Simulation summary

## YLuGe2 in Pmma, 1 + 1 superlattice
WC results
density of states within about 0.4 eV of the Fermi level: 0.489 states/eV per atom

## InPdV<sub>2</sub>Nb<sub>2</sub> in No. 35, superlattice with a 2 + 2 repeat
BEEF-vdW results
density of states within about 0.4 eV of the Fermi level: 0.861 states/eV per atom

## tetragonal Cr<sub>2</sub>B
mBEEF results
density of states within about 0.4 eV of the Fermi level: 0.754 states/eV per atom

## InAlAu<sub>2</sub>Hf<sub>4</sub> in No. 123, superlattice with a 1 + 1 repeat
SOGGA results
density of states within about 0.4 eV of the Fermi level: 0.813 states/eV per atom

## GaInHf<sub>4</sub>C<sub>2</sub> in No. 166, superlattice with a 1 + 1 repeat
PBEsol results
density of states within about 0.4 eV of the Fermi level: 0.293 states/eV per atom

## Sn<sub>2</sub>Co<sub>4</sub>CuMn in No. 123, superlattice with a 1 + 1 repeat
BLYP results
density of states within about 0.4 eV of the Fermi level: 1.020 states/eV per atom
spin polarisation near the Fermi level: 2.63 %
largest spin moment on one atom: 2.935 μB

## CuIr<sub>2</sub>Co<sub>2</sub>Fe<sub>3</sub> in No. 123, superlattice with a 2 + 2 repeat
r2SCAN results
density of states within about 0.4 eV of the Fermi level: 0.600 states/eV per atom
spin polarisation near the Fermi level: -2.36 %
largest spin moment on one atom: 3.217 μB

## TiCaSb<sub>2</sub> in No. 166
HSE06 results
density of states within about 0.4 eV of the Fermi level: 0.237 states/eV per atom

## PdCuTe4 in P2/m
rSCAN results
density of states within about 0.4 eV of the Fermi level: 0.502 states/eV per atom

## AuSn in No. 191, superlattice with a 1 + 1 repeat
r2SCAN-L results
density of states within about 0.4 eV of the Fermi level: 0.524 states/eV per atom

## AlSnGaNi<sub>2</sub> in No. 13, superlattice with a 2 + 2 repeat
r2SCAN-L results
density of states within about 0.4 eV of the Fermi level: 0.255 states/eV per atom

## NbS<sub>2</sub> in No. 186
OFR2 results
density of states within about 0.4 eV of the Fermi level: 0.535 states/eV per atom

## PbInTi<sub>4</sub> in No. 38, superlattice with a 1 + 1 repeat
HSE06 results
density of states within about 0.4 eV of the Fermi level: 0.650 states/eV per atom

## Ni<sub>2</sub>MnTa in No. 139
r2SCAN results
density of states within about 0.4 eV of the Fermi level: 0.637 states/eV per atom
spin polarisation near the Fermi level: -47.77 %
largest spin moment on one atom: 2.904 μB

## Sc<sub>2</sub>C in No. 227
r2SCAN results
density of states within about 0.4 eV of the Fermi level: 0.641 states/eV per atom

## Ni<sub>2</sub>VHfGe<sub>2</sub> in No. 25, superlattice with a 1 + 1 repeat
WC results
density of states within about 0.4 eV of the Fermi level: 0.800 states/eV per atom
spin polarisation near the Fermi level: 5.55 %
largest spin moment on one atom: 0.188 μB

## TiNi2Si2 in I4/mmm
LDA results
density of states within about 0.4 eV of the Fermi level: 0.689 states/eV per atom

## GaNiPdPt in No. 47
HSE06 results
density of states within about 0.4 eV of the Fermi level: 0.220 states/eV per atom
spin polarisation near the Fermi level: -21.03 %
largest spin moment on one atom: 0.938 μB

## CuIrTi<sub>4</sub> in No. 123
r2SCAN+SOC results
density of states within about 0.4 eV of the Fermi level: 0.618 states/eV per atom

## InCdSr<sub>4</sub>Si<sub>2</sub> in No. 25, superlattice with a 1 + 1 repeat
PBEsol results
density of states within about 0.4 eV of the Fermi level: 0.619 states/eV per atom

## Y2SnGe in C2/m, 2 + 2 superlattice
HSE06 results
density of states within about 0.4 eV of the Fermi level: 0.412 states/eV per atom

## AgPSe in No. 62
PBEsol results
remark: doubtful: the average over energy may be far from the value at the Fermi level itself, and can even change the other way
density of states within about 0.4 eV of the Fermi level: 0.163 states/eV per atom

## ZnHf<sub>2</sub> in No. 139
PBEsol results
density of states within about 0.4 eV of the Fermi level: 0.736 states/eV per atom

## HgAu<sub>2</sub>Li<sub>2</sub>Hf in No. 8
TM results
density of states within about 0.4 eV of the Fermi level: 0.395 states/eV per atom

## SnHgSrBa in No. 123, superlattice with a 1 + 1 repeat
WC results
density of states within about 0.4 eV of the Fermi level: 0.526 states/eV per atom

## SnPd<sub>5</sub> in No. 65
r2SCAN results
density of states within about 0.4 eV of the Fermi level: 0.690 states/eV per atom

## TiTa in No. 47, superlattice with a 1 + 1 repeat
PBEsol results
density of states within about 0.4 eV of the Fermi level: 1.266 states/eV per atom

## Zr2Ta2SeSTe6 in P3m1, superlattice period 1 + 1
M06-SX results
density of states within about 0.4 eV of the Fermi level: 0.316 states/eV per atom

## Ru<sub>4</sub>Cu in No. 12
r2SCAN results
density of states within about 0.4 eV of the Fermi level: 0.992 states/eV per atom

## TiNbC in P3m1, 1 + 1 superlattice
PBEsol+D3(BJ)-ATM results
density of states within about 0.4 eV of the Fermi level: 0.756 states/eV per atom

## PtNiSrGe in No. 10, superlattice with a 1 + 1 repeat
AM05 results
density of states within about 0.4 eV of the Fermi level: 0.522 states/eV per atom

## La2Y2Mg2AlGa in P4mm, 1 + 1 superlattice
revTPSS results
density of states within about 0.4 eV of the Fermi level: 0.802 states/eV per atom